Calculated properties

| Formula | Case | Functional | Isotropic hyperfine parameter a for ¹¹B [MHz] | Axial part b of the boron-11 hyperfine tensor (where A∥ = a + 2b) [MHz] | CQ(¹¹B) [MHz] | net spin within the atom's Voronoi cell [electrons] |
|---|---|---|---|---|---|---|
| h-boron nitride | Be-for-B substitution complexed with a C-for-N substitution, at the measured lattice, charge +1, spin 1/2, about Cs symmetry, nucleus: B with 2 N at 1.43 to 1.44 Å and 1 C at 1.53 Å, 2.94 Å from the atom with the most spin, mean of 2 alike | PBEsol on HSE06 geometries | 4.82 | -0.92 | 3.71 | 0.004 |